Ga5Al7 (C2/m), neutral Ga vacancy (next to 8 Al and 4 Ga), 36-atom cell, Al-rich; HSE (remark: doubtful: it includes the strain energy of another functional's geometry); formation energy E_f 0.3 eV
triclinic MgBi4O8 (P1), selenium substitutional on bismuth (site 3 of 4), substituted fraction x = 1/8; r²SCAN; substitutional energy 0.7 eV